Computed values

Compound	Space group	Case	Functional	Lattice constant a [Å]	Lattice constant c [Å]	Mean distance from the doped site to its 2 nearest neighbours [Å]	Change in volume per atom [%]
ZrHfSr2O6	#87	F atom occupying an O lattice site (F_O) (2-fold site), 1 out of 18	PBE	5.808	8.431	2.245	0.982